Computed values

We ran r2SCAN on YAuO2 (space group R-3m) and found that its effective LO phonon energy ħω_LO is 50 meV.
When defect chalcopyrite cadmium indium selenide (space group I-4) is calculated with r2SCAN+rVV10 and r2SCAN, the effective LO phonon energy ħω_LO is 24 meV.
We ran r2SCAN on Ba3SrCa2W2O12 (space group P1) and found that its effective LO phonon energy ħω_LO is 61 meV.
We ran r2SCAN on CoSb3 (space group Im-3) and found that its effective LO phonon energy ħω_LO is 29 meV.
We ran r2SCAN on BaSrBiSbO6 (space group P-1) and found that its effective LO phonon energy ħω_LO is 57 meV.
When Na2PdC2 (space group P-3m1) is calculated with r2SCAN, the effective LO phonon energy ħω_LO is 23 meV.
When BiAlS3 (space group P21/c) is calculated with r2SCAN+rVV10 and r2SCAN, the effective LO phonon energy ħω_LO is 28 meV.
When Er2HfS5 (space group Pnma) is calculated with r2SCAN, the effective LO phonon energy ħω_LO is 36 meV.
When ScSe2 (space group P-1) is calculated with r2SCAN+rVV10 and r2SCAN, the effective LO phonon energy ħω_LO is 32 meV.
When GaAl3P4 (space group P-43m) is calculated with r2SCAN, the effective LO phonon energy ħω_LO is 57 meV.
When TaTeO5 (space group P1) is calculated with r2SCAN, the effective LO phonon energy ħω_LO is 72 meV.
We ran r2SCAN+rVV10 and r2SCAN on BaSrMgAsP (space group Cmc21) and found that its effective LO phonon energy ħω_LO is 28 meV.
When SrYCuTe3 (space group Cmcm) is calculated with r2SCAN+rVV10 and r2SCAN, the effective LO phonon energy ħω_LO is 19 meV.
We ran r2SCAN+rVV10 and r2SCAN on rock-salt barium telluride and found that its effective LO phonon energy ħω_LO is 17 meV.
When CoZr6Cl15 (space group Im-3m) is calculated with r2SCAN, the effective LO phonon energy ħω_LO is 34 meV.
We ran r2SCAN on SrAl2C2 (space group P-3m1) and found that its effective LO phonon energy ħω_LO is 59 meV.